According to PBEsol+DMFT, La3Ag2NiSn3 (P-62m, hexagonal) has a computed band gap of 0.0 eV.

At the r2SCAN level, a neutral Al vacancy (8-fold site) in Ru2NiAl2 (I4mm, tetragonal) (25-atom cell, from the pure elements) shows a formation energy of 4.1 eV.

At the PBEsol level, a (110)-oriented surface of V2Ni3 (Cmcm, orthorhombic) (8.3 Å film) shows a density of states within about 0.2 eV of the Fermi level of 1.071 states/eV per atom, a spin polarisation near the Fermi level of -1.54 % and a largest spin moment on one atom of 0.588 μB.

At the LDA level, strontium aluminum niobate (I4/m, tetragonal) shows a computed widest gap near the Fermi level of 2.996 eV and a computed gap between filled and empty levels of 2.996 eV.

At the PBEsol level, a (100)-oriented surface of In2GaAsSb2 (I-4m2, tetragonal) (11.0 Å film) shows a surface energy of 0.5 J/m².

At the HLE17 level, H8Mn4P4SO19 (P1) (remark: not the ground state) shows a computed gap between filled and empty levels of 0.546 eV.

According to HISS, a (001)-oriented surface of SiGe (P4_122, tetragonal) (9.7 Å film, hydrogen-capped) has a computed band gap of 2.2 eV. In experiments on Si0.5Ge0.5 (alloy, amorphous), the optical gap is 1.43 eV (film, hydrogenated a-Si,Ge:H, about 50 at.% Ge, magnetron sputtered, Tauc plot).

According to HSE06, Fe5GaP (P4/mmm, tetragonal) has a density of states within about 0.4 eV of the Fermi level of 0.351 states/eV per atom, a spin polarisation near the Fermi level of -8.52 % and a largest spin moment on one atom of 2.801 μB.

According to r2SCAN, a Bi dopant on a Re site in a sheet of ZrReS4 (1 in 6) has a density of states within about 0.4 eV of the Fermi level of 0.331 states/eV per atom.

According to SevenNet-0 (machine-learned potential), Ga substituting for Ge in SrGeP2O8 (C2/m) (1 in 4) has a substitution energy of 0.1 eV.

According to r2SCAN, a (10-10)-oriented surface of Fe2Co (P-3m1, trigonal) (6.9 Å film) has a magnetic moment of 2.5 μB per atom.

At the HSE06 level, a neutral Rh vacancy in YbRhIn5 (P4/mmm, tetragonal) (28-atom cell) (remark: doubtful) shows a density of states within about 0.4 eV of the Fermi level of 0.314 states/eV per atom.

According to r2SCAN+rVV10, cubic titanous fluoride has a density of states within about 0.4 eV of the Fermi level of 0.543 states/eV per atom, a spin polarisation near the Fermi level of 99.88 % and a largest spin moment on one atom of 0.791 μB.

At the PBEsol level, a (010)-oriented surface of Ca2Ga3Al (Cm, monoclinic) (4.5 Å film) shows a surface energy of 1.0 J/m².

According to LDA, AlB2-type molybdenum diboride has a density of states within about 0.4 eV of the Fermi level of 0.486 states/eV per atom.

At the HSEsol level, α-Fe2O3 (R-3c) shows a computed band gap of 2.2 eV. Experiment gives Fe2O3 (R-3c) a band gap of 2.2 eV (α, pure).